Crystal, Symmetry, Method, net magnetic moment μ [μB/atom]
rhombohedral MoCo3Ge4, No. 146, WC, 0.12